Calculated properties

Compound; Space group; Case; Method; Calculated energy gap [eV]
CaSc2Au3; P4/mmm; on the lattice of CaY2Au3; HSE; 0.00
BaCaZnAs2; Cmc21; -; GGA-PBEsol; 0.45
Cs1 F6 H1 Hf1; P1; -; HSE; 9.03
defect zincblende Si3P4; -; -; HSEsol; 0.97
Ag1 Ba1 S1 Se2 Y1; Cmcm; -; RS-DDH; 2.20
ordered Mg0.5Cd0.5S; Cm; -; HSE; 3.12
SiSe; Cmc21; -; rVV10; 0.40
P1 Rh1 Se1; P2_13; -; r²SCAN; 1.37